Computed values

cesium tantalum chloride (CsTaCl₆) [F-43m, No. 216] was studied in r²SCAN, where its Poisson's ratio from the Hill-averaged bulk and shear moduli equals 0.328, its polycrystalline longitudinal elastic wave velocity v_l equals 1.770 km/s, its aggregate shear-wave velocity V_S equals 0.896 km/s and its Debye temperature Θ_D from the average sound velocity equals 91.59 K.
intermetallic KBaBi [F-43m, No. 216] was studied in LDA, where its Poisson's ratio from the Hill-averaged bulk and shear moduli equals 0.310, its polycrystalline longitudinal elastic wave velocity v_l equals 2.655 km/s, its aggregate shear-wave velocity V_S equals 1.393 km/s and its Debye temperature Θ_D from the average sound velocity equals 130.1 K.
Within MACE-MPA-0 (machine-learned potential), intermetallic ZrTaV₆ [Amm2, No. 38] (at the lattice parameters of ZrTaNb₆) is found to have a Poisson's ratio from the Hill-averaged bulk and shear moduli of 0.331, a polycrystalline longitudinal elastic wave velocity v_l of 3.796 km/s, an aggregate shear-wave velocity V_S of 1.909 km/s and a Debye temperature Θ_D from the average sound velocity of 239.5 K.
intermetallic MgHfNi₄ [F-43m, No. 216] was studied in HSEsol, where its Poisson's ratio from the Hill-averaged bulk and shear moduli equals 0.315, its polycrystalline longitudinal elastic wave velocity v_l equals 5.407 km/s, its aggregate shear-wave velocity V_S equals 2.812 km/s and its Debye temperature Θ_D from the average sound velocity equals 402.3 K.
intermetallic Cr₃Sn [Pm-3n, No. 223] was studied in LDA, where its Poisson's ratio from the Hill-averaged bulk and shear moduli equals 0.312, its polycrystalline longitudinal elastic wave velocity v_l equals 6.431 km/s, its aggregate shear-wave velocity V_S equals 3.364 km/s and its Debye temperature Θ_D from the average sound velocity equals 478.0 K.
Within PBEsol, neptunium phosphide (NpP) [Pm-3m, No. 221] is found to have a Poisson's ratio from the Hill-averaged bulk and shear moduli of 0.385, a polycrystalline longitudinal elastic wave velocity v_l of 3.612 km/s, an aggregate shear-wave velocity V_S of 1.563 km/s and a Debye temperature Θ_D from the average sound velocity of 199.7 K.
titanium gallium oxide (Ti₆Ga₂O) [Fm-3m, No. 225] was studied in HSE06, where its Poisson's ratio from the Hill-averaged bulk and shear moduli equals 0.292, its polycrystalline longitudinal elastic wave velocity v_l equals 6.676 km/s, its aggregate shear-wave velocity V_S equals 3.622 km/s and its Debye temperature Θ_D from the average sound velocity equals 491.9 K.
Within AM05, CaLu2O4 [Fd-3m] is found to have a Poisson's ratio from the Hill-averaged bulk and shear moduli of 0.323, a polycrystalline longitudinal elastic wave velocity v_l of 5.101 km/s, an aggregate shear-wave velocity V_S of 2.611 km/s and a Debye temperature Θ_D from the average sound velocity of 353.7 K.